With PBE0-D3(BJ), we obtain for gaseous Co(dmap)3 (dmap: 1-dimethylamino-2-propoxo) (remark: a ground state's spin is unsure) an energy of the quintet relative to the triplet of -10.3 kJ/mol and a broken-symmetry singlet–triplet energy difference, E(BS singlet) − E(triplet) of 28.4 kJ/mol.

With r2SCAN-D4//PBE0-D3(BJ), we obtain for gaseous TaMe an energy of the quintet relative to the triplet of 4.4 kJ/mol and a broken-symmetry singlet–triplet energy difference, E(BS singlet) − E(triplet) of 10.3 kJ/mol.

Calculations on gaseous ReF3 with PBE0-D3(BJ) yield an energy of the quintet relative to the triplet of 9.2 kJ/mol and a broken-symmetry singlet–triplet energy difference, E(BS singlet) − E(triplet) of 37.0 kJ/mol.